MoSi2(101) [I4/mmm]/Ge4As2Te7(0001) [R-3m] was studied in r2SCAN+rVV10, where its shortest distance across equals 2.56 Å and its interface dipole equals 0.733 eV.